Formula  Space group  System  Theory  Remark  Result
PtPdSi  F-43m  neutral interstitial silicon (Si_i), 24-atom cell  PW91  -  electronic density of states near the Fermi level (within about 0.4 eV) 0.492 states/eV per atom
MgHfB4  Pmmm  Li substituting for Mg, 1 in 4  PBE  -  electronic density of states near the Fermi level (within about 0.4 eV) 0.225 states/eV per atom
B19 TiPt  Pmma  -  r2SCAN  -  electronic density of states near the Fermi level (within about 0.4 eV) 0.908 states/eV per atom
ordered Sn0.125Ge0.625Si0.25  P3m1  -  PBEsol  -  electronic density of states near the Fermi level (within about 0.4 eV) 0.076 states/eV per atom
TaWSe4  P-6m2  -  PBEsol  -  electronic density of states near the Fermi level (within about 0.4 eV) 0.371 states/eV per atom
Ti2CN  R-3m  -  PBEsol  -  electronic density of states near the Fermi level (within about 0.4 eV) 0.322 states/eV per atom
Ag4Al  R-3m  -  r2SCAN  -  electronic density of states near the Fermi level (within about 0.4 eV) 0.271 states/eV per atom
rutile-type iridium oxide  -  phosphorus dopant on an oxygen site (PO), 1 in 16  rVV10  -  electronic density of states near the Fermi level (within about 0.4 eV) 0.461 states/eV per atom
BaPtP  P213  rubidium dopant on a barium site (RbBa), 1 in 8  PBE  -  electronic density of states near the Fermi level (within about 0.4 eV) 0.396 states/eV per atom
Sr  Fm-3m  -  PBEsol+D3(BJ)  -  electronic density of states near the Fermi level (within about 0.4 eV) 1.227 states/eV per atom
rocksalt zirconium nitride  Fm-3m  carbon dopant on a nitrogen site (CN), 1 in 16  LDA  -  electronic density of states near the Fermi level (within about 0.4 eV) 0.314 states/eV per atom
FeB-type titanium monosilicide  -  -  PBEsol  -  electronic density of states near the Fermi level (within about 0.4 eV) 0.423 states/eV per atom
ordered Sn0.5Ge0.5  C2/m  under +4.5% of biaxial strain in the (010) plane  PBE  -  electronic density of states near the Fermi level (within about 0.4 eV) 0.461 states/eV per atom
IrPt2NiAl4  Pmm2  -  WC  -  electronic density of states near the Fermi level (within about 0.4 eV) 0.376 states/eV per atom
TaCuAl2  Fmmm  -  PBE  doubtful  electronic density of states near the Fermi level (within about 0.4 eV) 0.956 states/eV per atom
Mg2PbP2  P-4m2  -  PBE  -  electronic density of states near the Fermi level (within about 0.4 eV) 0.408 states/eV per atom
PdNiSi2  Pmc21  neutral O interstitial, 32-atom cell  LDA  -  electronic density of states near the Fermi level (within about 0.4 eV) 0.289 states/eV per atom
TiTaO4  P4/mmm  -  r2SCAN  doubtful  electronic density of states near the Fermi level (within about 0.4 eV) 0.547 states/eV per atom; spin polarization near the Fermi level 83.22 %
Ge3C  P-4m2  -  LAK  -  electronic density of states near the Fermi level (within about 0.4 eV) 0.031 states/eV per atom
Sn3Si7  I-4m2  -  LDA  -  electronic density of states near the Fermi level (within about 0.4 eV) 0.135 states/eV per atom
CsCl-type cobalt monosilicide  Pm-3m  -  PBE  -  electronic density of states near the Fermi level (within about 0.4 eV) 0.668 states/eV per atom; spin polarization near the Fermi level -36.20 %; maximum local spin moment 0.525 μ_B
TiCrC2  R-3m  molybdenum dopant on a chromium site (MoCr), 1 in 7  r2SCAN  -  electronic density of states near the Fermi level (within about 0.4 eV) 0.480 states/eV per atom
Lu3Sc5Te  P-62m  -  LAK  -  electronic density of states near the Fermi level (within about 0.4 eV) 0.919 states/eV per atom
HfZrS2Te2  P3m1  I substituting for Te (next to 3 Hf), 25% I  PBE+D3(BJ)  -  electronic density of states near the Fermi level (within about 0.4 eV) 0.377 states/eV per atom